Simulation summary

Task: estimate the PBE+D3(BJ) result for a sheet of WMo2S3Se3 in Cm (1 layer).
Answer: computed band gap Eg 1.7 eV

Task: estimate the MACE-MPA-0 (machine-learned potential) result for Sb on the Mg site in ordered Mg0.5Cd0.5Sn0.5Si0.5O3 in #146 (1 out of 4).
Answer: substitution energy 4.7 eV

Q: What does PBE+D3(BJ) give for the (11-20) surface of Ga2CS in #160 (3.5 Å thick layer)?
A: The electron affinity is 4.0 eV.

Task: estimate the GGA-PBEsol result for a neutral vacancy on the Ge sublattice in Mn3Ge in #221 (supercell of 32 atoms) (remark: doubtful).
Answer: net magnetic moment of the simulation cell (spin only) 39.52 Bohr magnetons

Q: What does LDA give for Ti on the In site in ordered In0.25Ga0.5Al0.25As in #115 (1 out of 4)?
A: The net magnetic moment of the simulation cell (spin only) is 0.925 Bohr magnetons and the largest single-site spin moment (m_max) is 0.712 Bohr magnetons.

Task: estimate the GGA-PBEsol result for a sheet of TiCrBr5Cl.
Answer: formation energy per atom -1.2 eV atom⁻¹

Q: What does GGA-PBEsol give for Ba5CdO6 in Pmmm (remark: doubtful)?
A: The formation energy per atom is -2.3 eV atom⁻¹.

Q: What does r²SCAN give for the (001) surface of Mo4GaS8 in #216 (14.7 Å thick layer)?
A: The computed band gap Eg is 0.0 eV.

Q: What does LDA give for a substitutional Cd impurity in aluminum in #225 (1 out of 27)?
A: The electronic DOS in a window of about ±0.4 eV centered on the Fermi energy is 0.387 states/eV per atom.

Task: estimate the PBE+D3(BJ) result for neutral S on the Se site in ordered WS1.5Se0.5 in #31 (vs. pure elements, 24 atoms/cell).
Answer: E_f -0.6 eV

Task: estimate the LDA result for the (001) surface of fcc indium (9.5 Å thick layer).
Answer: work function φ 4.2 eV
Measurements on In (phase not stated) find a work function of 4.12 eV (polycrystal or average over low-index faces).

Task: estimate the optB88-vdW result for ordered Hf0.5Ti0.5O2 in #119.
Answer: cell volume per atom 13 A^3/atom